First-principles data

isolated slab with 5 metal-atom layers built from bulk P42/nmc Hf0.5Zr0.5O2 in the (101) orientation, indexed on a 3.6 × 3.6 × 5.2 Å cell, Hf and Zr in alternate planes, with 5 H2O taken up on each face per 45 Å² cell | PBEsol on r2SCAN+rVV10 geometries (remark: not checked against measurements; it may have no barrier to the lower form; only metastable) | E_rel w.r.t. monoclinic P21/c bulk and H2O(g) at 0 K -66.1 meV per cation